Simulation summary

Q: What does HSE06 on r²SCAN geometries give for an In atom (bonded to 6 O; 3.83 Å from the defect) at interstitial H (charge -1; as H on metal; nearest metals Zn at 1.7 Å, Zn at 1.8 Å, Zn at 2.7 Å, Zn at 3.1 Å and Zn at 3.2 Å) in amorphous phase of In-Ga-Zn-O with 5:1:6 cation stoichiometry (remark: such values missed their lab check, which had only other elements; a learned potential made the glass; usually not the lowest form at this charge)?
A: The ¹¹⁵In NQCC (C_Q) is 206 MHz.

Task: estimate the LAK on r²SCAN geometries result for an In atom (bonded to 4 O; 3.87 Å from the defect) at an O vacancy holding one H (charge -1; as H on metal; the missing O was bonded to 2 In and 1 Ga; nearest metals Zn at 1.7 Å, In at 2.0 Å, In at 2.5 Å, Zn at 3.0 Å and Ga at 3.5 Å) in amorphous InGaZnO$_4$ cooled from the melt at 270 K/ps (remark: such values missed their lab check, which had only other elements; a learned potential made the glass; it may ionize in a larger cell; metals trap two of the electrons, and in HSE06 such forms are almost never as stable as charge +1).
Answer: ¹¹⁵In NQCC (C_Q) 191 MHz